Simulation summary

Formula; Space group; System; Theory; Remark; Work function φ [eV]; experiment
BaZn2Sn2; -; (100) film, about 7 Å thick; WC; -; 3.6; -
TiSi2; -; (001) slab, about 7 Å thick, with aluminum in place of the outermost silicon; GGA-PBEsol; -; 4.5; -
Li2AuNiO4(100) surface; I-4m2; 10.8 Å thick film; PW91; -; 5.0; -
TaW; Pm-3m; (110) surface, 11.5 Å film; r²SCAN; -; 4.8; -
TeS3(111) surface; Im-3m; 6.4 Å thick film; GGA-PBEsol; -; 5.3; -
MnSb(11-20) surface; P6_3/mmc; 4.0 Å thick film; GGA-PBEsol; -; 4.5; -
CSi3; R3m; (11-20) surface, 5.0 Å film; WC; -; 5.0; -
CoNiGeSi(010) surface; Pmc2_1; 17.5 Å thick film; revPBE; -; 3.9; -
Al2Cu; -; (001) slab, roughly 13 Å in thickness, a {111} face of the cubic parent, outermost copper substituted with nickel; GGA-PBEsol; -; 4.4; -
ThGeTe(100) surface; I4/mmm; 6.3 Å thick film; GGA-PBEsol; doubtful: the cells may differ in a second way, such as a distortion that only some of them made, so their differences needn't come from the stated change; 3.9; -
YGaAl2N4; C2/m; (010) surface, 4.6 Å film; HSE06; -; 4.4; -
orthorhombic Mo2C(010) surface; -; 9.0 Å thick film; GGA-PBEsol; -; 4.2; Mo2C (phase not stated): work function = 4.74 eV
WReB(110) surface; Fmmm; 6.1 Å thick film; GGA-PBE; -; 4.4; -
NiCu2(110) surface; Fm-3m; 9.4 Å thick film; r2SCAN+rVV10; -; 4.9; -
CuS2; Pa-3; (001) surface, 8.7 Å film; GGA-PBE; -; 5.2; -
Ti3MoN2; Imm2; (010) surface, 4.1 Å film; r²SCAN; -; 3.3; -